Simulation summary

* hexagonal InGaO3 (P6_3/mmc), boron replacing gallium, 1 in 6: evGW@r2SCAN (remark: doubtful) calculated widest gap near the Fermi level 3.174 eV; vs experiment: undoped InGaO3 (β-Ga2O3 type, C2/m): band gap = 3.3 eV (approximate)